4H-SiC (No. 186), Cu-for-Si substitution, Wyckoff position 2b, coordinated by 4 C at an average distance of 1.89 Å, chemical potentials referenced to the elemental phases (Δμ_i = 0) / r2SCAN with HSE06 band edges (remark: not checked against measurements) / formation energy (E_F = E_g/2): 5.18 eV / q minimizing the formation energy E_f(q) at E_F = E_g/2 above the VBM: -1 e
rhombohedral GeTe, F-for-Te substitution, each chemical potential set to the energy per atom of the pure element / r2SCAN+rVV10 with HSE06 band edges (remark: not checked against measurements) / formation energy (E_F = E_g/2): -1.61 eV / q minimizing the formation energy E_f(q) at E_F = E_g/2 above the VBM: 1 e
AlAs, Li-for-Al substitution, each chemical potential set to the energy per atom of the pure element / r2SCAN with HSE06 band edges (remark: not checked against measurements) / formation energy (E_F = E_g/2): 1.54 eV / q minimizing the formation energy E_f(q) at E_F = E_g/2 above the VBM: -2 e
α-Si3N4, Zn-for-Si substitution, Wyckoff position 6c, 4-fold coordinated by N, mean distance 1.73 Å, elemental reservoirs / rev-vdW-DF2 with HSE06 band edges (remark: not checked against measurements) / formation energy (E_F = E_g/2): 3.24 eV / q minimizing the formation energy E_f(q) at E_F = E_g/2 above the VBM: -2 e
wurtzite ZnO (P63mc), P on Zn's site, with the pure elements as reservoirs / r2SCAN with HSE06 band edges (remark: an unsure finite-size correction; not checked against measurements) / formation energy (E_F = E_g/2): -2.21 eV / q minimizing the formation energy E_f(q) at E_F = E_g/2 above the VBM: 3 e
BN (No. 216), Mg interstitial, each chemical potential set to the energy per atom of the pure element / HSE (remark: a lower state may be missing; not checked against measurements) / formation energy (E_F = E_g/2): 13.45 eV / q minimizing the formation energy E_f(q) at E_F = E_g/2 above the VBM: 2 e / E_f(q = +2, E_F = E_VBM): 7.66 eV / E_f(q = +1, E_F = E_VBM): 11.24 eV / E_f(q = 0, E_F = E_VBM): 15.49 eV
α-As2Te3 (No. 12), Sn-for-As substitution, at the 4i position with 6 Te nearest neighbours, average bond length 2.87 Å, with elemental reservoirs / HSE (remark: not checked against measurements) / formation energy (E_F = E_g/2): -0.25 eV / q minimizing the formation energy E_f(q) at E_F = E_g/2 above the VBM: 1 e / E_f(q = +1, E_F = E_VBM): -0.64 eV / E_f(q = 0, E_F = E_VBM): -0.20 eV / E_f(q = -1, E_F = E_VBM): 0.28 eV
ordered GeSe0.75S0.25 (No. 2), F-for-S substitution, ordered alloy, elemental reference states for all atomic chemical potentials / rev-vdW-DF2 with HSE06 band edges (remark: not checked against measurements) / formation energy (E_F = E_g/2): -1.43 eV / q minimizing the formation energy E_f(q) at E_F = E_g/2 above the VBM: 1 e
LiNbO3-type LiTaO3, P-for-Li substitution, each chemical potential set to the energy per atom of the pure element / rev-vdW-DF2 with HSE06 band edges (remark: not checked against measurements) / formation energy (E_F = E_g/2): 1.06 eV / q minimizing the formation energy E_f(q) at E_F = E_g/2 above the VBM: 4 e
ZrO2 (No. 29), As-for-O substitution, substitutional 4a site bonded to 3 Zr and 1 O, mean bond length at the site 2.23 Å, atoms exchanged with the pure elemental phases / r2SCAN with HSE06 band edges (remark: not checked against measurements) / formation energy (E_F = E_g/2): 8.69 eV / q minimizing the formation energy E_f(q) at E_F = E_g/2 above the VBM: 1 e
ordered Sc0.125Al0.875N (No. 8), Na interstitial, ordered alloy, elemental reference states for all atomic chemical potentials / HSE (remark: a lower state may be missing; not checked against measurements) / formation energy (E_F = E_g/2): 3.45 eV / q minimizing the formation energy E_f(q) at E_F = E_g/2 above the VBM: 1 e / E_f(q = +1, E_F = E_VBM): 0.76 eV / E_f(q = 0, E_F = E_VBM): 5.77 eV
3R-InSe, P-for-Se substitution, Wyckoff 3a site with 3 In neighbours, mean distance 2.65 Å, chemical potentials set to the elemental phases / r2SCAN+rVV10 with HSE06 band edges (remark: not checked against measurements) / formation energy (E_F = E_g/2): 1.55 eV / q minimizing the formation energy E_f(q) at E_F = E_g/2 above the VBM: -1 e